Computed values

## monoclinic Hf5TiC2N4 (space group No. 12), +1.5% (001) biaxial strain
r2SCAN meta-GGA results
longest C–neighbour distance in the first coordination sphere: 2.268 Å
out-of-plane strain ε_⊥ for the (001) orientation: -0.704 %